Computed values

amorphous oxide of Ga and Zn in the atomic ratio 1:1, O atom (bonded to 2 Ga and 1 Zn; 3.19 Å from the defect) at interstitial H (charge -1; as H on metal; nearest metals Zn at 1.6 Å, Ga at 2.1 Å, Ga at 2.4 Å, Zn at 3.0 Å and Zn at 3.1 Å) | r²SCAN (remark: not checked against measurements; a learned potential made the glass; usually not the lowest form at this charge; without the cell's charged background, about 0.2 eV higher per unit of positive charge; with the core hole its sign may differ) | initial-state oxygen 1s core-electron binding energy minus its mean value in the film without defects -0.55 eV | initial-state contribution to the O 1s binding energy shift, referenced to the same atom with no defect present -0.03 eV
gaseous Te(OiPr)2, name: diisopropoxotellurium | ωB97M-V//ωB97X-D3(BJ) | change in cation energy upon geometry optimization from the neutral structure -0.39 eV
α-quartz SiO₂ (space group P3₂21), interstitial boron (Bᵢ), total magnetization (μB): 1 for q = +2, 0 for q = +1, metastable minimum for q = +1 | HISS (remark: one charge is never the lowest (negative U); this method missed its lab check) | (2+/+) double donor level above the valence band 4.51 eV | (2+/+) double donor level below the conduction band 4.47 eV
an O vacancy with added N near the interface of SiO2 on the polar faces of 4H-SiC, 0.9 Å into the amorphous SiO2 from interface 1, the Si face, (0001), of 4H-SiC against SiO2 | HSE (remark: one site in one model) | total spin magnetization in charge state 0 1 Bohr magnetons | N–Si bond length, the shortest bond of the N atom, in charge state 0 1.691 angstrom | Q(N) from IAO analysis, charge state 0 -0.78 e | Hirshfeld spin moment of the N atom carrying the most spin, charge state 0 0.72 Bohr magnetons
aqueous cleavage of the Ge-Si bond of Ge(OH)2-Si on an edge of a ten-atom cage cut from silicon and capped with H, as on a (100) face, with Si elsewhere (a cluster model of SiGe) by HF, plus 3 explicit H2O, etchant conc. 1 M, proceeding associatively on a path other than the lowest found | LC-ωPBE-D3(BJ)/SMD//B3LYP-D4 (remark: this method missed its lab check; ωB97M-V's barriers for Ge and SiGe are far above those from measured etch rates) | overall free-energy barrier ΔG‡ (25 °C, largest climb from the reactants or any earlier minimum) 144.6 kJ mol⁻¹
GaF3(01-12) at its fivefold site, ligand transfer F* + SiCl(CH3)3 → Cl* + SiF(CH3)3, which hands Cl to a top Ga atom (originally bonded to 5 F), 2.01 nm² cell | HSE06-D3(BJ)//r2SCAN+rVV10 (remark: not checked against measurements) | E(most strongly bound state found) − E(separated reactants) -2.07 eV
amorphous Si2N2O, reaction Si-N + H2S → Si-SH + H-N of one molecule with one Si-N bond, at one 1.87 Å bond picked for a low transition state and for a low product, with the attacked Si bonded to 1 O and 3 N, and the leaving N to 3 Si at angles of 89° and 153° to the bond | transition-state theory on r2SCAN+rVV10 (remark: not checked against measurements; a learned potential made the glass; may be several orders of magnitude too high; a higher saddle may lie on the way; no tunnelling or back reaction) | log10 of the rate constant in s⁻¹ from the pre-reaction complex at 25 °C -4.8 | log10 of the rate in s⁻¹, normalized per bond, at the equilibrium gas loading for 1 bar and 25 °C -21.0
Ni(CO)₄* → Ni(CO)₃* + CO* step on a mixed Ni/Si-terminated NiSi(111) slab carrying 4.3 co-adsorbed I per nm², 1.16 nm² surface supercell | optB88-vdW//rev-vdW-DF2 (remark: the same calculation in rev-vdW-DF2 missed its lab check on clean surfaces' barriers; it binds differently on the clean surface; the clean surface's value is doubtful) | E_TS(covered) − E_TS(clean), both relative to the gas phase 0.93 eV